- Pd-Au compound PdAu [R$\bar{3}$m, No. 166], under biaxial strain of +1.5% in the (11$\bar{2}$0) plane: GGA-PBEsol atomic volume 16.0 Å³/atom
- Pb$_2$La$_2$ZnW$_2$O$_{12}$ [R$\bar{3}$, No. 148]: HSE06 hybrid DFT theoretical electronic band gap 3.95 eV